GaCr4AuS8 (No. 216), neutral S vacancy (next to 1 Au and 3 Cr), 28-atom supercell; WC (remark: not the ground state; doubtful: the moment doesn't fit the electron count, so bands are partly filled on this k-mesh); net spin moment of the cell: 25.19 μB; largest spin moment on one atom: 3.471 μB
Na5Cl4Br (No. 12); DFT-LDA; volume: 21.5 Å³ per atom
(001)-oriented wolframite-type TaGaO4 surface, 7.4 Å thin film; DFT (PBEsol); ionization potential: 6.81 eV
(11-20)-oriented Zn2HgMg2Se5 surface (No. 160), 6.2 Å thin film; DFT (r2SCAN); electron affinity: 3.77 eV
Sn2AuNi2 (No. 156); HSE12+SOC; calculated band gap: 0.00 eV
MoNbZr2S8 (No. 44); GFN1-xTB (tight binding) (remark: doubtful: it relaxed to a cell whose proportions differ from the given one's by over 8%); density of states within about 0.4 eV of the Fermi level: 0.671 states/eV per atom
In3AlGa2P6 (Cm); HLE16; hole mass (harmonic mean over directions): 0.301 m_e
(001)-oriented NiPd4Fe4 surface (No. 139), 7.2 Å thin film; HISS (remark: doubtful: the run may have ended in a false, metastable or unconverged electronic or spin state); work function: 4.09 eV